We ran optB88-vdW//rev-vdW-DF2 on MoO(OH)Cl2* → MoOCl2* + OH* on Mo(321) (remark: this method puts whole depositions too far uphill) and found that its surface reaction energy ΔE, each adsorbate in its own cell is -0.45 eV.
We ran optB88-vdW//rev-vdW-DF2 on NH3* decomposition to NH2* + H* over Ru(0001) in the presence of coadsorbed ethylcyclopentadienyl (EtCp) at 1.9 nm⁻² (in-plane cell area 1.59 nm²) (remark: not checked against measurements) and found that its surface reaction energy ΔE, each adsorbate in its own cell is -0.28 eV.